{"compound": "Ag1 Pd1 Sr2", "space_group": "P2_1/m, monoclinic", "method": "r²SCAN", "ΔE_f [eV atom⁻¹]": -0.47}
{"compound": "Al1 Co6 Ge5", "space_group": "Cmmm, orthorhombic", "method": "r²SCAN", "crystallographic density D_x [g/cm3]": 8.623, "mean nearest-neighbour (NN) spacing [angstrom]": 2.475, "a-axis lattice constant [angstrom]": 4.045, "length of lattice vector b [angstrom]": 12.29, "lattice parameter c [angstrom]": 5.763, "average nearest-neighbor distance at the 8-coordinate Ge site [angstrom]": 2.491}
{"compound": "Ta3W2Ru", "space_group": "Cmmm", "method": "PET-OMat-S (machine-learned potential)", "remark": "without LO-TO splitting", "top zone-centre optical mode [cm⁻¹]": 202}
{"compound": "ThCuNO", "space_group": "P4/nmm", "method": "r²SCAN", "electron effective mass [mₑ]": 0.33}